DFT results

Calculations on oxygen-vacancy–hydrogen complex near the interface of an amorphous HfO$_2$ film on amorphous Al$_2$O$_3$ (depth in a-HfO$_2$ = 5.5 Å, relative to interface 1) with HSE06 (remark: one site in one model; a lower structure may be missing; the passivant doesn't stay bonded at the defect; its depth differs with its charge; not checked against measurements) yield a detachment energy of hydrogen as a free atom, with the charge state staying at +2 of 1.13 eV. Calculations on oxygen-vacancy–hydrogen complex near the interface of an amorphous HfO$_2$ film on amorphous SiO$_2$ (depth in a-HfO$_2$ = 2.0 Å, relative to interface 1) with HSE06 (remark: one site in one model; not checked against measurements) yield a detachment energy of hydrogen as a free atom, with the charge state staying at 0 of 2.34 eV. With HSE06, we obtain for an N dangling bond (back-bonded to two Si atoms) with added H near the Si$_3$N$_4$/Si(001) interface (depth in a-Si$_3$N$_4$ = 3.3 Å, relative to interface 2) (remark: one site in one model; a lower structure may be missing; not checked against measurements) a detachment energy of hydrogen as a free atom, with the charge state staying at 0 of 4.85 eV, a binding energy relative to an isolated H atom with the Fermi level at the Si valence band maximum (positive = bound) of 4.54 eV, a binding energy relative to an isolated H atom with the Fermi level at Si midgap (positive = bound) of 3.97 eV and a binding energy relative to an isolated H atom with the Fermi level at the Si conduction band minimum (positive = bound) of 3.41 eV. Calculations on O on N's site with added H near the interface of Si3N4 on the polar faces of GaN (1.4 Å deep in GaN, interface 1, Ga-face (0001) GaN/Si$_3$N$_4$) with r²SCAN (remark: one site in one model; its depth differs with its charge; not checked against measurements) yield an E$_b$ vs. free H atom (E$_F$ = E$_V$ of GaN, positive when bound) of 3.90 eV and an E$_{bind}$(H) (isolated-atom reference, exothermic positive, E$_F$ at midgap of GaN) of 2.72 eV. Calculations on W on Ga's site with added H near the interface of amorphous SiO2 on β-Ga2O3(-201) (interface 1, 2.6 Å deep in β-Ga$_2$O$_3$) with r²SCAN (remark: one site in one model; includes a wider rearrangement of the stack; its depth differs with its charge; not checked against measurements) yield a detachment energy of hydrogen as a free atom, with the charge state staying at +1 of 2.27 eV and a binding energy (positive if bound) relative to a free H atom (Fermi level at the CBM of β-Ga2O3) of 2.27 eV.